tetragonal S1 Se1 Te2 Zn4 [#111] by Stillinger-Weber (force field) => bulk modulus K 82 GPa
hexagonal MoN (molybdenum nitride) [#194], (10-10)-oriented surface, 12.3 Å slab by DFT-r2SCAN => work function 4.8 eV [measured: MoN (phase not stated): work function 5.33 eV (capacitor top electrode material)]
trigonal In2GaAlP4 (indium gallium aluminum phosphide) [#156] by DFT-PBEsol => lattice parameter a 3.993 angstrom, c 13.18 angstrom
Cs2NiF6 [Fm-3m], (110) surface, 12.5 Å film by DFT-PBEsol => mean nearest-neighbour distance 2.070 angstrom, height difference between the highest and lowest nuclei in the film 11.67 angstrom, minimum atomic pair distance r_min 1.781 angstrom
hexagonal Pt2Si3 (platinum silicide) [#194], (0001)-oriented surface, 12.1 Å slab by DFT-r2SCAN => surface energy γ 1.3 J/m2
FeSb [Cmcm], P substituting for Sb, 1 in 16 by SevenNet-0 (machine-learned potential) => substitution energy E_sub -1.0 eV
rhombohedral Pb1 Sb2 Te4 [#166], sheet, 1 ML by DFT-r2SCAN => electron affinity (EA) 4.2 eV
(110)-oriented cubic Eu-Zn compound EuZn3 surface [#225], 7.0 Å slab by PW91 (remark: doubtful) => D(E) averaged from about 0.2 eV below to about 0.2 eV above E_F 0.971 states/eV per atom, spin polarisation near the Fermi level 28.25 %
Co2ZrSi2 [I4/mmm], Ga substituting for Si, 1 in 10 by DFT-PBE (remark: doubtful: it includes the strain energy of another functional's geometry) => substitution energy E_sub 1.2 eV
MgCdZn3Se5 [R3m], (11-20) surface, 8.2 Å film by PBE+D3 => electron affinity (EA) 3.7 eV
1T-SnSe2, sheet, thickness of 5 layers by DFT-r2SCAN => IP 6.1 eV
hexagonal TaMoS4 (tantalum molybdenum sulfide) [#187], neutral antisite Mo on the Ta sublattice, supercell size: 24 atoms by DFT (LDA) => D(E) averaged from about 0.4 eV below to about 0.4 eV above E_F 0.286 states/eV per atom
(0001)-oriented Na3As-type Na3P surface, 4.4 Å slab by DFT-PBEsol => mean nearest-neighbour distance 2.875 angstrom, height difference between the highest and lowest nuclei in the film 2.905 angstrom, minimum atomic pair distance r_min 2.844 angstrom
SnSi4Ge5 [I-4m2] by DFT-r2SCAN => lattice parameter a 3.994 angstrom, c 28.40 angstrom
orthorhombic NbWO4 (niobium tungsten oxide) [#65], (010)-oriented surface, 7.0 Å slab by DFT (LDA) => work function 5.5 eV
tetragonal Ge2 La1 Nb1 O8 [#119] by MACE-MPA-0 (machine-learned potential) => stiffness matrix element C44 48.07 GPa, highest Γ-point phonon frequency of the simulation cell 829.7 cm⁻¹, isotropic Poisson ratio (VRH) 0.345, v_L (polycrystal) 6.528 km s⁻¹, aggregate shear-wave velocity V_S 3.173 km s⁻¹, Debye temperature from elastic constants 450.2 K
rhombohedral Bi2 Mn1 Se2 Te2 [#166], neutral antisite Mn on the Te sublattice, 28-site supercell, all Δμ = 0 relative to the elemental phases by PET-OMat-S+D3(BJ) (machine-learned potential) => defect formation energy 2.2 eV
Cd12S9Te2Se [P31m] by DFT-r2SCAN => reciprocal of the direction-averaged inverse hole effective mass 0.340 m0, mixing energy relative to Cd4S3Se and Cd4S3Te in the P3m1 structure -0.809 meV/atom
GaAl2B5N8 [Pm] by DFT-PBEsol => CBM effective mass 0.52 m0
trigonal In5GaN6 (indium gallium nitride) [#156], substitutional Zn on the In site (site 2 of 5), 1 out of 15 by DFT-r2SCAN => lattice parameter a 3.469 angstrom, c 16.96 angstrom, mean dopant–neighbour distance over the 4 closest atoms 2.041 angstrom, ΔV/V (per-atom volumes) -1.430 %
tetragonal C1 Ge3 [#115], neutral antisite C on the Ge sublattice (next to 4 Ge), supercell size: 32 atoms by DFT-PBE => average outward displacement of the defect's nearest neighbors -0.310 angstrom, maximum host-atom displacement Δr_max 0.314 angstrom
orthorhombic Ge1 Si1 W1 [#65] by DFT (LDA) => D(E) averaged from about 0.2 eV below to about 0.2 eV above E_F 0.174 states/eV per atom
Hf2 S1 Se3, sheet by DFT-HSE06 => calculated energy band gap 1.4 eV
tetragonal Ge1 Si5 Sn2 [#111], substitutional In on the Ge site, 1 out of 4 by DFT-r2SCAN => lattice parameter a 5.768 angstrom, c 5.794 angstrom, mean dopant–neighbour distance over the 4 closest atoms 2.583 angstrom, ΔV/V (per-atom volumes) 1.412 %